DFT results

crystal, symmetry, system, functional, cell volume per atom [A^3/atom]
monoclinic Hf4 S1 Se6 Te1, No. 6, -, PET-MAD-S 1.6+D3(BJ) (machine-learned potential), 25
monoclinic Ni3 Pt1 Si4, No. 6, -0.75% (001) biaxial strain, SevenNet-l3i5 (machine-learned potential), 13